Calculated properties

DFT (PBEsol) run on diffusion of the O self-interstitial along the (10-14) twin boundary in corundum Al2O3, charge 0 (remark: the same calculation in r2SCAN missed its lab check) finished: activation energy for migration along [-12-10] = 1.63 eV, activation energy for migration along [-2021] = 1.53 eV, lowest activation energy for migration along the boundary minus that in the bulk = 0.42 eV, migration barrier in the easiest direction minus the bulk's, plus the segregation energy = -1.42 eV
DFT (PBEsol) run on diffusion of the pair of substitutional As and a vacancy on Si sites in bulk fluorite CoSi2 (remark: not checked against measurements) finished: energy barrier for migration = 1.76 eV
optB86b-vdW on r²SCAN geometries run on cubic Mo3Si [Pm-3n], Cu diffusing by the vacancy mechanism, on Mo's site, paired with a vacancy of Mo (remark: not checked against measurements; an upper bound; activation energies built on it missed their lab check) finished: migration barrier in all three dimensions = 2.18 eV, highest transition-state energy among the impurity hops, referenced to the ground-state impurity–vacancy complex = 0.91 eV
r2SCAN meta-GGA run on InP, vacancy-assisted diffusion of substitutional Fe on In sites, path: the lowest for long-range travel, charge -3 finished: diffusion energy barrier = 1.52 eV